Computed values

At the B3LYP-D4/C-PCM with 12 explicit outer waters level, aqueous [ReO3(C2H4NO2)(H2O)] (octahedral, singlet, ligand bound by 1 amine N and 1 carboxyl O; ligand, in any protonation state: glycinate) shows a dav(Re–O_carboxyl) of 2.098 Å, a mean length of the Re–N bonds to the ligand's amine donors of 2.255 Å, an average Re=O bond length of 1.725 Å, an average Re–OH₂ bond length of 2.202 Å, a number of H-bonds donated to outer-shell waters of 4 and a number of H-bonds accepted by the solute from the outer waters of 5.